Computed values

Compound	Space group	Theory	Result
Na4Pd3PaO8	No. 12	hybrid DFT (HSE06)	calculated energy band gap 0.00 eV
YV2Ge2	No. 139	DFT (r2SCAN)	average Bader volume per Y atom 15.3 Å³; average Bader volume per V atom 13.3 Å³; average Bader volume per Ge atom 23.0 Å³